At the PET-OMat-S (machine-learned potential) level, Ca4S3Se in P4/mmm shows a volume per atom of 24.2 Å³ per atom.
At the PET-OMAD-S (machine-learned potential) level, NbTa5Ti2 in I4/mmm shows a C44 of 28.58 GPa, a Poisson's ratio from the Hill-averaged bulk and shear moduli of 0.426, a polycrystalline longitudinal elastic wave velocity v_l of 3.743 km/s, a polycrystalline shear wave velocity of 1.342 km/s and an elastic Debye temperature θ_D of 175.6 K.
According to BEEF-vdW, Sn4Se5Te3 in P3m1 has a formation energy per atom of -0.08 eV atom⁻¹.
According to TM, Cs2SbOCl5 in I4mm has an electron effective mass m* of 0.62 mₑ.
At the r²SCAN level, BiSnCu in P6_3mc (pressurized to 4 GPa) shows a mean density of states in a window of roughly ±0.2 eV centred on E_F of 0.398 states/eV per atom.
According to LAK, Sc2O2S in P-3m1 (remark: doubtful) has a reciprocal of the direction-averaged inverse hole effective mass of 0.819 mₑ.
According to LAK, Be2PAt in I-42d (remark: doubtful: it includes the strain energy of another functional's geometry) has a formation energy per atom of -0.30 eV atom⁻¹.
At the r²SCAN level, Lu2Ac2Te5S in Cm (-2.4% (010) biaxial strain) shows a lattice constant a of 13.62 Å, a unit-cell parameter b of 4.377 Å, a c of 10.72 Å, a calculated density of 7.664 g/cc, an average nearest-neighbor distance ⟨d_NN⟩ of 2.972 Å and a shortest Te–neighbor distance in the first coordination shell of 2.870 Å.
According to r²SCAN, CaMo2O5 in P21/m (+3% biaxial strain in the (100) plane, other dimensions held) has a mean density of states in a window of roughly ±0.4 eV centred on E_F of 0.434 states/eV per atom, an E(ε) − E(0) of 21.41 meV atom⁻¹ and an avg. in-plane stress (+ = tension) of 7.953 GPa.
According to GFN1-xTB (tight binding), Al8P4As3Sb in P3m1 (remark: without LO-TO splitting) has a highest-frequency Γ mode without LO–TO splitting of 464 cm^-1.
At the r²SCAN level, Pb2ZnS3 in Immm (remark: without LO-TO splitting) shows a highest-frequency Γ mode without LO–TO splitting of 254 cm^-1.
According to GGA-PBEsol, NbIrSn in F-43m has an electron effective mass m* of 0.22 mₑ.